Computed values

Compound & Case & Functional & Remark & Result \\
\hline
solid HgI2 & layered structure, space group P42/nmc, 2 formula units per primitive cell & r²SCAN+rVV10//rev-vdW-DF2 & the same calculation in rev-vdW-DF2 missed its lab check on differences between like compounds; melting and decomposition are ignored; the volume may be wrong, to judge by measurements & common logarithm of the equilibrium vapor pressure in Pa at 25 °C -2.2; common logarithm of the equilibrium vapor pressure in Pa at 100 °C 0.8; common logarithm of the equilibrium vapor pressure in Pa at 150 °C 2.3; common logarithm of the equilibrium vapor pressure in Pa at 200 °C 3.4; T_sub(P_vap = 1 Torr) 418 K \\
solid Ta2(OiPr)8(OMe)2 & molecular crystal, sp. gr. P1̄, Z(primitive) = 1 & rev-vdW-DF2 & this method missed its lab check on differences between like compounds; melting and decomposition are ignored; this method overstates metal-organics' vapor pressures, on average over tenfold; a very soft mode may overstate the entropy and pressure; this functional's sublimation energies depend on the pseudopotentials & common logarithm of the equilibrium vapor pressure in Pa at 100 °C -0.2 \\